Simulation summary

- K2NiTeO6 (space group R3): HSE06 hybrid DFT calculated band gap 3.10 eV
- Ir5Y6 (space group Immm, orthorhombic): r2SCAN meta-GGA average atomic basin volume of yttrium from Bader analysis 15.0 Å^3, average atomic basin volume of iridium from Bader analysis 29.4 Å^3
- C14H14O7Zn (space group P2_1, monoclinic): r²SCAN+rVV10 VB1–VB2 splitting 0.19 eV
- ZnMg2 (space group Pnma, orthorhombic): r2SCAN meta-GGA enthalpy of formation -0.06 eV per atom